Q: What does DFT (r2SCAN) give for triclinic GaMn2Li2Te5(130) surface (P1, No. 1)?
A: The surface energy σ is 0.33 J/m².